First-principles data

| crystal | symmetry | system | theory | remark | result | expt. |
|---|---|---|---|---|---|---|
| Ti2CoMg | F-43m, No. 216 | - | BEEF-vdW | doubtful | Debye temperature ΘD from the average sound velocity 269.8 K | - |
| TiAl3-type Pd3In | I4/mmm | -2% biaxial strain in the (001) plane | DFT (r2SCAN) | - | electronic density of states near the Fermi level (within about 0.2 eV) 0.452 states/eV per atom; average vF 6.117 10⁵ m/s; elastic strain energy 5.053 meV atom⁻¹; half-trace of the in-plane stress tensor (compression negative) -2.525 GPa | - |
| Ag7Cu | Fm-3m, No. 225 | - | N12-SX | - | electronic density of states near the Fermi level (within about 0.2 eV) 0.262 states/eV per atom | - |
| BaCuSb | P6_3/mmc, No. 194 | (10-10) biaxial strain, ε = +0.5% | DFT-PBEsol | - | elastic strain energy 0.379 meV atom⁻¹; half-trace of the in-plane stress tensor (compression negative) 0.451 GPa | - |
| Ag2CdSnSTe3 | Cc | - | evGW0@r²SCAN | - | calculated band gap 0.33 eV | - |
| TiPtS2Se2 | P-3m1, No. 164 | - | rVV10 | - | stiffness matrix element C44 14.24 GPa; VRH Poisson's ratio 0.273 | - |
| Na2SiMoN4 | I-4, No. 82 | fixed Na2GeMoN4 cell | hybrid DFT (HSE06) | - | incompressibility 69 GPa | - |
| AlBiO3 | C2/m, No. 12 | - | hybrid DFT (HSE06) | - | theoretical density 7.736 g/cm³; mean distance to the closest neighbouring atom 1.927 Å; a-axis length 9.676 Å; unit cell dimension b 3.890 Å; cell length c 6.554 Å; β (conventional cell) 98.73 degrees | AlBiO3 (perovskite, R3c): density = 8.201 g/cm³ (from unit-cell volume) |
| ScGeSbTe4 | R3m, No. 160 | - | vdW-DF-C09 | - | V/N 29.9 A^3/atom | - |
| Si3Bi4 | P-43m, No. 215 | - | WC | - | V/N 30.4 A^3/atom | - |
| CoCu3Ni3 | Imm2, No. 44 | - | HISS | - | calculated band gap 0.00 eV | - |
| ordered Si0.5Ge0.125Sn0.375 | P3m1, No. 156 | - | DFT (r2SCAN) | - | electronic density of states near the Fermi level (within about 0.2 eV) 0.017 states/eV per atom | - |
| CuV2O6 (copper metavanadate) | P-1, No. 2 | (001) biaxial strain, ε = -0.8% | PBEsol+U | - | magnetic moment 0.11 Bohr magnetons per atom | - |
| NiPd3 | Cmmm, No. 65 | - | DFT-PBEsol | - | VRH Poisson's ratio 0.341; polycrystalline longitudinal sound velocity 5.133 km s⁻¹; shear sound speed (polycrystalline) 2.523 km s⁻¹; Debye temperature ΘD from the average sound velocity 352.6 K | - |
| Cu4AlGa2BS8 | C2 | -0.5% biaxial strain in the (001) plane | DFT-PBEsol | - | V/N 16.9 A^3/atom | - |
| ordered HgS0.25Te0.75 | R3m, No. 160 | - | HSEsol | - | calculated band gap 0.00 eV | - |
| As2SSe2 | R-3m, No. 166 | under uniaxial strain of +1.2% in the [11-20] direction | r²SCAN+D3(BJ) | - | V/N 22.1 A^3/atom | - |
| SrBi2TiO6 | R3, No. 146 | under 6 GPa pressure | hybrid DFT (HSE06) | - | volume strain εV -7.112 % | - |
| Hf3Ge2 | P4/mbm, No. 127 | applied [001]–[110] shear of +4.5% | DFT (r2SCAN) | - | electronic density of states near the Fermi level (within about 0.2 eV) 0.612 states/eV per atom; elastic strain energy 12.94 meV atom⁻¹; shear component of the stress tensor 4.906 GPa | - |
| Sc3IrZn2 | P4/mmm, No. 123 | - | DFT (LDA) | - | electronic density of states near the Fermi level (within about 0.2 eV) 0.721 states/eV per atom | - |
| Cd3ZnS2Se2 | P3m1, No. 156 | - | vdW-DF | - | calculated band gap 0.67 eV | - |
| Fe3Ni5 | R-3m, No. 166 | (0001)-plane biaxial strain: +1.6%, cell clamped out of plane | DFT (r2SCAN) | - | magnetic moment 1.52 Bohr magnetons per atom | - |
| ZrNiAuSi2 | I-4m2 | - | hybrid DFT (HSE06) | - | calculated band gap 0.00 eV | - |
| HfMoCN | R3m, No. 160 | - | WC | - | electronic density of states near the Fermi level (within about 0.2 eV) 0.390 states/eV per atom; average vF 5.212 10⁵ m/s | - |